DFT results

| Formula | Symmetry | System | Functional | Result |
|---|---|---|---|---|
| GeNb2Ti | Cmcm | - | r²SCAN | electronic density of states near the Fermi level (within about 0.4 eV) 0.755 states/eV per atom; formation energy referenced to the Cmcm phases of Ti3Ge and Nb3Ge 57.45 meV atom⁻¹ |
| Ag3Cu2 | P4mm | Pt substituting for Cu (site 4 of 4), 1 in 16 | DFT-LDA | electronic density of states near the Fermi level (within about 0.4 eV) 0.284 states/eV per atom |
| Al3Ge2PtY3 | P-62m | - | optPBE-vdW | electronic density of states near the Fermi level (within about 0.4 eV) 0.411 states/eV per atom |
| Ag3Al4GaSr2 | P-4m2 | Zr incorporated on the Sr sublattice (Zr_{Sr}), 12.5% Zr | r²SCAN | electronic density of states near the Fermi level (within about 0.4 eV) 0.403 states/eV per atom |
| C8NbSi7 | P-4m2 | neutral Si monovacancy (V_{Si}) (site 3 of 3), 64-atom cell | r²SCAN | electronic density of states near the Fermi level (within about 0.4 eV) 0.080 states/eV per atom |
| Co2Fe | P-3m1 | - | r²SCAN | electronic density of states near the Fermi level (within about 0.4 eV) 0.747 states/eV per atom; electron spin polarization in an energy window around EF -63.53 %; largest local spin magnetic moment μ_spin 3.011 μ_B |
| trivanadium tetrasulfide | P63/m | - | GGA-PBEsol | electronic density of states near the Fermi level (within about 0.4 eV) 0.565 states/eV per atom |
| C6HfTa5 | P-3m1 | Zr incorporated on the Hf sublattice (Zr_{Hf}), 1 in 4 | HSE12s | electronic density of states near the Fermi level (within about 0.4 eV) 0.251 states/eV per atom |
| HfMg2Pd9 | P4/mmm | Cd incorporated on the Mg sublattice (Cd_{Mg}), 1 in 4 | r²SCAN | electronic density of states near the Fermi level (within about 0.4 eV) 0.745 states/eV per atom |
| Nb4Rh | R-3m | neutral Nb vacancy (next to 5 Nb and 3 Rh), 35-atom cell | r²SCAN | electronic density of states near the Fermi level (within about 0.4 eV) 0.864 states/eV per atom |
| Ta4AgAu | P1 | - | r²SCAN | electronic density of states near the Fermi level (within about 0.4 eV) 0.770 states/eV per atom; formation energy referenced to the C2/m phases of Ta2Au and Ta2Ag -2.009 meV atom⁻¹ |
| AgZn2GaO4 | I-42m | neutral Ag vacancy, 32-atom cell | GGA-PBEsol | electronic density of states near the Fermi level (within about 0.4 eV) 0.426 states/eV per atom |